Simulation summary

## isolated Cr adatom on Ir(111)
GGA-PBEsol results
remark: the same calculation in r2SCAN+rVV10 missed its lab check on barriers
hopping diffusion barrier E_hop along the lowest-barrier direction: 0.252 eV

## amorphous Al2O3 film surface carrying 7.2 fluorine atoms per nm², reaction AlCl2* + F* + SiCl4(g) → AlCl3* + SiFCl3(g) at a top Al atom (originally bonded to 2 O and 2 F), 1.11 nm² cell
HSE06-D3(BJ)//r2SCAN+rVV10 results
remark: not checked against measurements; a state may be metastable; one patch of a glass that a learned potential made; the surface is metastable, as it has a lower form
reaction energy ΔE for taking up the ligand: 0.68 eV

## the reaction Zr(CH2)* → Zr* + CH2* on Si-terminated ZrSi2(021) (axes c < a < b)
RPBE//rev-vdW-DF2 results
intrinsic activation energy of the surface step, from the adsorbed reactant: 0.73 eV

## surface reaction W(OH)* + H* = W* + H2O* on the (110) facet of W
rev-vdW-DF2 results
remark: the saddle is only one stage's, and another may be higher; DFT didn't follow the whole path
W-O bond length in the transition state (breaking bond): 3.86 Å
O-H bond length in the transition state (forming bond): 0.97 Å
abs(ν_imag) at the TS, rigid slab: 73 cm⁻¹
Bader charge on the adsorbate in the transition state (net): -0.21 e
E_ZPE(TS) − E_ZPE(IS): 0.09 eV

## the reaction COH* → OH* + C* on Al-terminated RuAl(100)
rev-vdW-DF2 results
remark: this method missed its lab check
intrinsic activation energy of the surface step, from the adsorbed reactant: 0.04 eV

## amorphous WO3 with 4.1 OH per nm² (a model of tungsten's native oxide), reaction Hf(NEtMe)4 → Hf(NEtMe)3* + NEtMe* (Hf(NEtMe)4 = tetrakis(ethylmethylamido)hafnium), 1.46 nm² cell
optB88-vdW//r2SCAN+rVV10 results
remark: r2SCAN+rVV10 missed its lab check on barriers; from a constrained structure, not a true saddle; one patch of a glass that a learned potential made
E_a from the adsorbed state: 0.28 eV
transition-state energy referenced to the reactants at infinite separation: -1.77 eV

## a-InGaZnO (In:Ga:Zn = 1:1:2), Zn atom (neighbours O at 1.94, 1.98 and 2.12 Å; H at 1.66 Å; nearest metal Zn at 2.89 Å; 1.66 Å from the defect) at an O vacancy holding one H (charge +1; as H on metal; the missing O was bonded to 1 Ga and 2 Zn; nearest metals Zn at 1.7 Å, Zn at 1.8 Å, Ga at 2.6 Å, Zn at 3.1 Å and Ga at 3.2 Å)
r2SCAN ΔSCF results
remark: not checked against measurements; a learned potential made the glass; without the cell's charged background, about 0.2 eV higher per unit of positive charge
Zn 2p core-level binding energy shift relative to the Zn average in the defect-free film: 0.19 eV

## a-InGaZnO (In:Ga:Zn = 4:1:1), Zn atom (bonded to 3 O; 3.61 Å from the defect) at an O vacancy (charge +2; the missing O was bonded to 2 In and 2 Zn; nearest metals In at 2.0 Å, Zn at 2.4 Å, In at 2.7 Å, Zn at 2.8 Å and In at 3.4 Å)
r²SCAN results
remark: not checked against measurements; a learned potential made the glass; includes a lasting rearrangement of the glass; without the cell's charged background, about 0.2 eV higher per unit of positive charge; with the core hole its sign may differ
initial-state zinc 1s core-electron binding energy minus its mean value in the film without defects: 0.73 eV
initial-state zinc 1s core-electron binding energy minus that of the same atom without the defect: 0.00 eV

## clean Ru(0001) surface, reaction MoO2Cl2 → MoO2Cl* + Cl*, 1.01 nm² cell, gas at 10 Pa
transition-state theory on rev-vdW-DF2//r2SCAN+rVV10 results
remark: this method missed its lab check on sticking probabilities; an upper limit; no saddle was found
log10 of the reactive sticking coefficient at 250 °C: 0.0

## adsorbate-free AlN(11-20), neutral P atom on N's site, 1.07 nm² cell
r2SCAN+rVV10 results
remark: this method missed its lab check
segregation energy from the fifth atomic layer to the top atomic layer (negative if favourable): -3.44 eV
segregation energy from the fifth atomic layer to the second atomic layer (negative if favourable): -0.52 eV
segregation energy from the fifth atomic layer to the third atomic layer (negative if favourable): -0.37 eV
segregation energy from the fifth atomic layer to the fourth atomic layer (negative if favourable): -0.04 eV

## reaction SiN(CH3)2* → N(CH3)2* + Si* on Ru/Si-terminated CsCl-type RuSi(110)
harmonic transition-state theory on r2SCAN+rVV10//rev-vdW-DF2 results
remark: the same calculation in rev-vdW-DF2 missed its lab check on barriers
base-10 logarithm of the forward reaction rate constant in s⁻¹ at 200 °C: -3.3
base-10 logarithm of the forward reaction rate constant in s⁻¹ at 300 °C: -0.6
base-10 logarithm of the forward reaction rate constant in s⁻¹ at 400 °C: 1.3
log10 of the site-normalized backward rate constant in s⁻¹ at unit coverages, 300 °C: 11.0

## an isolated pair of neutral Na and Ni atoms, lowest electronic state found, head-on collision, by centre-of-mass energy
scalar-relativistic MP2 results
remark: not checked against measurements
distance of closest approach r_0 at E = 3000 eV: 0.2776 Å

## Si(111) whose top-layer Si atoms each carry one H, etch step (*Si)SiBr3 + Br(g) → *Si• + SiBr4(g) (Br• breaking the last Si-Si back bond), 1.15 nm² cell
HSE06-D3(BJ)//r2SCAN+rVV10 with a ωB97M-V cluster correction results
remark: not checked against measurements; its electronic state is in doubt; without the halogen atom's spin-orbit coupling
energy of the adsorbed products relative to the separated reactants, before desorption: -1.09 eV

## baddeleyite-type HfO2, H at an interstitial site next to N at an interstitial site, charge -1, spin 1/2, about C1 symmetry, nucleus: O with 4 Hf at 2.10 to 2.28 Å and 1 H at 2.20 Å, 2.58 Å from the atom with the most spin
r2SCAN on HSE06 geometries results
remark: this charge is never the stable one
nuclear quadrupole coupling constant of ¹⁷O: -1.06 MHz
net spin within the atom's Voronoi cell: 0.018 electrons

## clean Mo(110) surface, MoOCl4 adsorbed on a full inhibitor layer of ethanol (bound by EtOH → C2H5O* + ½ H2; 5.9 per nm²), 1.54 nm² cell, gas at 10 Pa
transition-state theory on optB88-vdW//r2SCAN+rVV10 results
remark: not checked against measurements; the adsorbed precursor is ionized, so this holds only at about one per cell; with estimated vibrations
log10(equilibrium coverage) of the molecularly adsorbed species at 400 °C, as a fraction of sites and with reactions neglected: 0.0

## amorphous indium zinc oxide with an atomic In:Zn ratio of 1:1, O atom (bonded to 2 In and 2 Zn at 2.04 to 2.12 Å), defect-free, quenched sample 1
r²SCAN results
remark: such values missed their lab check; a learned potential made the glass
oxygen-17 quadrupolar coupling C_Q: -1.96 MHz
asymmetry η_Q of the quadrupole coupling tensor: 0.72